First-principles data

With PBEsol, we obtain for ilmenite ZnSnO3 (+1% biaxial strain in the (0001) plane) a perpendicular strain ε⊥ along the (0001) normal of -0.928 %.
Calculations on beta-Nb2N (-1.2% biaxial strain in the (0001) plane) with LDA yield a perpendicular strain ε⊥ along the (0001) normal of 1.100 %.
With PBE, we obtain for InAlO3 [No. 161] (+1.5% biaxial strain in the (0001) plane) a perpendicular strain ε⊥ along the (0001) normal of -0.986 %.
With PBE, we obtain for MgZn6Se7 [No. 160] (-0.8% biaxial strain in the (0001) plane) a perpendicular strain ε⊥ along the (0001) normal of 0.503 %.
Calculations on ordered W0.5Mo0.5N [No. 164] (+2% biaxial strain in the (0001) plane) with PBE yield a perpendicular strain ε⊥ along the (0001) normal of -1.196 %.
With PBE+D3(BJ), we obtain for InGaSSe [No. 156] (+3.6% biaxial strain in the (0001) plane) a perpendicular strain ε⊥ along the (0001) normal of -2.577 %.
With PBEsol, we obtain for ordered In1.5Ga0.5O3 [No. 146] (-3% biaxial strain in the (0001) plane) a perpendicular strain ε⊥ along the (0001) normal of 3.140 %.
Calculations on W2Mo2Se3Te5 [P3m1] (-1.6% biaxial strain in the (0001) plane) with rev-vdW-DF2 yield a perpendicular strain ε⊥ along the (0001) normal of 0.799 %.
Calculations on Mo3ReS4Se4 [No. 156] (-1% biaxial strain in the (0001) plane) with PBE+D3(BJ) yield a perpendicular strain ε⊥ along the (0001) normal of 0.584 %.
Calculations on CuIn2GeO6 [No. 187] (+1.2% biaxial strain in the (0001) plane) with r²SCAN yield a perpendicular strain ε⊥ along the (0001) normal of -1.417 %.
Calculations on AuAg2PdIn [No. 160] (-3.6% biaxial strain in the (0001) plane) with r²SCAN yield a perpendicular strain ε⊥ along the (0001) normal of 4.001 %.
Calculations on ordered Hf0.5Zr0.5 [No. 187] (-4.5% biaxial strain in the (0001) plane) with r²SCAN yield a perpendicular strain ε⊥ along the (0001) normal of 3.502 %.
With PBEsol, we obtain for In2Ga3AlAs6 [No. 156] (+1% biaxial strain in the (0001) plane) a perpendicular strain ε⊥ along the (0001) normal of -0.544 %.
Calculations on PtBiSb [No. 146] (-1% biaxial strain in the (0001) plane) with r²SCAN yield a perpendicular strain ε⊥ along the (0001) normal of 1.036 %.
Calculations on Hf8Al4CN3 [No. 164] (+3% biaxial strain in the (0001) plane) with PBEsol yield a perpendicular strain ε⊥ along the (0001) normal of -2.175 %.
Calculations on HfZrSnS6 [No. 156] (-2% biaxial strain in the (0001) plane) with PBE+D3(BJ) yield a perpendicular strain ε⊥ along the (0001) normal of 0.952 %.
With r²SCAN, we obtain for MoN [No. 194] (-2.4% biaxial strain in the (0001) plane) a perpendicular strain ε⊥ along the (0001) normal of 1.378 %.
With rev-vdW-DF2, we obtain for GeBi2Sb2Te7 [No. 156] (-3% biaxial strain in the (0001) plane) a perpendicular strain ε⊥ along the (0001) normal of 3.360 %.
With PBE+D3(BJ), we obtain for NbWS2Se2 [No. 156] (-0.8% biaxial strain in the (0001) plane) a perpendicular strain ε⊥ along the (0001) normal of 0.209 %.
With PBEsol, we obtain for Fe3Co10Pt [No. 156] (-2% biaxial strain in the (0001) plane) a perpendicular strain ε⊥ along the (0001) normal of 1.141 %.
Calculations on TaWMoN3 [No. 146] (-0.75% biaxial strain in the (0001) plane) with PBE yield a perpendicular strain ε⊥ along the (0001) normal of 0.447 %.
Calculations on RhCo3Pt [No. 160] (+0.8% biaxial strain in the (0001) plane) with PBEsol yield a perpendicular strain ε⊥ along the (0001) normal of -0.482 %.
With PBE+D3(BJ), we obtain for W3MoSe8 [P-6m2] (+1% biaxial strain in the (0001) plane) a perpendicular strain ε⊥ along the (0001) normal of -0.385 %.
With PBE, we obtain for Al2NP [P3m1] (-1.5% biaxial strain in the (0001) plane) a perpendicular strain ε⊥ along the (0001) normal of 0.923 %.
Calculations on Pt6GeSi2 [No. 174] (+1.5% biaxial strain in the (0001) plane) with r²SCAN yield a perpendicular strain ε⊥ along the (0001) normal of -2.327 %.
With LDA, we obtain for ordered Cd0.5Zn0.5Se [No. 160] (-1% biaxial strain in the (0001) plane) a perpendicular strain ε⊥ along the (0001) normal of 0.778 %.
With r²SCAN, we obtain for Ru5Pt3 [No. 187] (+0.8% biaxial strain in the (0001) plane) a perpendicular strain ε⊥ along the (0001) normal of -0.640 %.
With r2SCAN+rVV10, we obtain for SnMoS2Se2 [No. 156] (+1.5% biaxial strain in the (0001) plane) a perpendicular strain ε⊥ along the (0001) normal of -0.991 %.
Calculations on TaMo3S8 [No. 187] (+3% biaxial strain in the (0001) plane) with PBE+D3(BJ) yield a perpendicular strain ε⊥ along the (0001) normal of -0.808 %.
Calculations on ordered MnSe0.5Te0.5 [No. 187] (-2.4% biaxial strain in the (0001) plane) with PBE yield a perpendicular strain ε⊥ along the (0001) normal of 1.844 %.
With PBE, we obtain for Ta2Mo4CN5 [No. 156] (-1% biaxial strain in the (0001) plane) a perpendicular strain ε⊥ along the (0001) normal of 0.530 %.
Calculations on SiC4 [No. 160] (+2% biaxial strain in the (0001) plane) with PBE yield a perpendicular strain ε⊥ along the (0001) normal of -0.349 %.